Computed values

Q: What does r2SCAN ΔSCF on HSE06 geometries give for a Hf atom (bonded to 5 O at 1.89 to 2.25 Å; 3.3 Å into the amorphous HfO2 from the SiO2/HfO2 interface nearest the channel's lower face) in a stack of HfO2/nitrided SiO2 on Si(001) (remark: atoms' shifts narrowly missed their lab check; one small model of the interface; a final state kept from drawing electrons into an empty level; the frozen core made Hf's shifts 21% too large in test molecules)?
A: The Hf 4f binding energy shift relative to the average inside the amorphous HfO2 is 0.23 eV.

Q: What does HSE06 ΔSCF give for a Hf atom (bonded to 6 O at 2.05 to 2.32 Å and 1 Si at 2.82 Å; 1.9 Å from the defect's centre; 1.0 Å into the monoclinic HfO2 from the interface) at an O vacancy (charge 0; 0.6 Å into the amorphous SiO2 from the interface) in a stack of m-HfO2(001)/a-SiO2 heterostructure (remark: atoms' shifts narrowly missed their lab check; one small model of the interface; the frozen core made Hf's shifts 21% too large in test molecules)?
A: The Hf 4f BE shift vs. the same atom without the defect is -0.09 eV.

Task: estimate the r2SCAN ΔSCF result for a Hf atom (bonded to 6 O at 2.03 to 2.37 Å and 1 H at 2.17 Å; bonded to the added H; 3.0 Å into the amorphous HfO2 from the electrode's outer plane) at H on O's site (1.3 Å outside the electrode's outer plane) in a stack of W(110)/a-HfO2/W(110) stack with 6.2 extra O atoms per nm² (remark: atoms' shifts narrowly missed their lab check; one small model of the interface; the stack has a lower, rebuilt form; without the defect, a final state screened by an electron from the metal, up to 1 eV under the poorly screened one; a final state screened by an electron from the metal, up to 1 eV under the poorly screened one; the frozen core made Hf's shifts 21% too large in test molecules).
Answer: Hf 4f BE shift vs. the same atom without the defect -0.20 eV

Task: estimate the HSE06 ΔSCF result for a Hf atom (bonded to 5 O at 1.96 to 2.32 Å and 1 N at 2.31 Å; bonded to the added N; 0.5 Å into the amorphous HfO2 from the interface) at an O vacancy with added N (charge +2; spin moment 1 μB; 0.6 Å into the amorphous HfO2 from the interface) in a stack of amorphous HfO2 on amorphous InGaZn4O7 (remark: atoms' shifts narrowly missed their lab check; one small model of the interface; the mean of any spin-split line; includes a wider rearrangement of the stack; the frozen core made Hf's shifts 21% too large in test molecules).
Answer: Hf 4f binding energy shift relative to the average inside the defect-free amorphous HfO2 -0.05 eV